Calculated properties

orthorhombic BaMg2S3 (Immm) by HSE06 hybrid DFT => formation energy from the elements -1.81 eV atom⁻¹
monoclinic Cd2Zn8Se3S5Te2 (C2) by DFT (PBEsol) => effective mass of electrons 0.11 m₀
monoclinic Ca4LaY3Ir4Zn4 (C2) by r2SCAN meta-GGA => theoretical density 7.111 g/cm^3, average nearest-neighbor distance ⟨dNN⟩ 2.764 Å, a-axis length 9.142 Å, lattice constant b 11.19 Å, length of lattice vector c 8.136 Å, conventional unit cell angle β 116.4 deg
monoclinic Ga4Al2P3As3 (Pm), neutral phosphorus antisite on the arsenic site (P_As) (site 2 of 3), supercell size: 24 atoms by r2SCAN meta-GGA => calculated widest band gap in the vicinity of the Fermi level 1.649 eV, calculated E_LUMO − E_HOMO 1.649 eV